Computed values

low-cristobalite SiO2(101) carrying 4.9 surface-bound NH2 species per nm², reaction N-H* + MoOCl4 → N-MoCl4(OH)*, lateral cell area: 1.63 nm²
functional: ωB97M-V//r2SCAN+rVV10
remark: r2SCAN+rVV10 missed its lab check on barriers; other bonds change too; the saddle may be that of another motion; the slab has a lower form; the surface is metastable, as it has a lower form
E_TS relative to the separated reactants: 0.50 eV

aminated monoclinic HfO2(001), with 3.8 bridging NH2 and 3.8 bridging OH per nm², HfCl4 adsorbed, 1.06 nm² cell
functional: transition-state theory on rev-vdW-DF2//r2SCAN+rVV10
remark: not checked against measurements; the slab has a lower form
Arrhenius E_des for intact molecular desorption at 250 °C: 1.84 eV
log10 of the first-order rate constant for molecular desorption in s⁻¹ at 150 °C: -4.5
log10 of the first-order rate constant for molecular desorption in s⁻¹ at 250 °C: -0.3
log10 of the first-order rate constant for molecular desorption in s⁻¹ at 350 °C: 2.5
log10 of the first-order rate constant for molecular desorption in s⁻¹ at 450 °C: 4.6

Ru(0001)-(2×2)-O (0.25 ML, hcp sites), reaction O-[C3H9Si]* + Hf(NMe2)4 → O-Hf(NMe2)3* + [C3H9Si]NMe2 (Hf(NMe2)4 = tetrakis(dimethylamido)hafnium) at a full inhibitor layer of (dimethylamino)trimethylsilane (bound by SiMe3(NMe2) → SiC3H9* + C2H6N*; 1.1 per nm²), 1.76 nm² supercell, gas pressure 10 Pa
functional: transition-state theory on r2SCAN+rVV10
remark: not checked against measurements; the separated products may be too high; with estimated vibrations
Arrhenius activation energy for product desorption into the gas phase at 250 °C: 1.37 eV
log10 of the pre-exponential of the product desorption step in s⁻¹ at 250 °C: 19.9
log10 k in s⁻¹ for the product desorption step at 250 °C: 6.6

clean (100)-oriented TiN surface, reaction [C5H7N2]* + Ru(tmm)(CO)3 → [C5H7N2]Ru(tmm)(CO)2* + CO (Ru(tmm)(CO)3 = tricarbonyl(trimethylenemethane)ruthenium) at a full inhibitor layer of 1,3-dimethylimidazol-2-ylidene (bound by IMe → C5H7N2* + ½ H2; 3.4 per nm²), 1.78 nm² supercell, gas pressure 10 Pa
functional: transition-state theory on r2SCAN+rVV10
remark: not checked against measurements; from a constrained structure, not a true saddle; its electronic state is in doubt; with estimated vibrations
log₁₀ of the Arrhenius prefactor for the surface reaction starting from the adsorbed state, in s⁻¹, at 250 °C: 11.3
log10 of the surface reaction rate constant relative to the adsorbed state, k in s⁻¹, T = 250 °C: -27.1